Tungsten incorporated on the niobium sublattice (W<sub>Nb</sub>) (3-fold site) in Ba<sub>5</sub>LiNb<sub>4</sub>O<sub>15</sub> (R-3m) (1 in 4) was studied in r²SCAN, where its density of states within about 0.4 eV of the Fermi energy equals 0.166 states/eV per atom.
Tantalum incorporated on the zirconium sublattice (Ta<sub>Zr</sub>) (7-fold site) in CoSi<sub>3</sub>Zr<sub>3</sub> (C2/m) (1 in 18) was studied in OFR2, where its density of states within about 0.4 eV of the Fermi energy equals 0.543 states/eV per atom.
Within SCAN, Bi<sub>2</sub>IrZr<sub>6</sub> (P-62m) is found to have a density of states within about 0.4 eV of the Fermi energy of 0.783 states/eV per atom.
Within HSE12s, TaNbW2C3 (R3m) is found to have a density of states within about 0.4 eV of the Fermi energy of 0.385 states/eV per atom.
Within vdW-DF-cx, a neutral nickel vacancy (V<sub>Ni</sub>) in GaMgNiRu (F-43m) (32-atom cell) is found to have a density of states within about 0.4 eV of the Fermi energy of 0.509 states/eV per atom.
A neutral ruthenium vacancy (V<sub>Ru</sub>) (next to 1 Ag, 7 Al, 2 Co and 4 Ru) in AgAl<sub>5</sub>CoRu<sub>3</sub> (Cm) (30-atom cell) was studied in HISS, where its density of states within about 0.4 eV of the Fermi energy equals 0.225 states/eV per atom, its spin polarisation in the vicinity of the Fermi level equals -4.90 %, its total magnetization of the cell equals 9.012 μ_B and its maximum site-projected spin moment equals 2.531 μ_B.
Within DFT-LDA, Sr substituting for Ru in RuO2 (P42/mnm) (1 in 8) is found to have a density of states within about 0.4 eV of the Fermi energy of 0.590 states/eV per atom.
A neutral tantalum vacancy (V<sub>Ta</sub>) in AlB<sub>8</sub>Mg<sub>2</sub>Ta (P6/mmm) (48-atom cell) was studied in GGA-PBEsol, where its density of states within about 0.4 eV of the Fermi energy equals 0.146 states/eV per atom.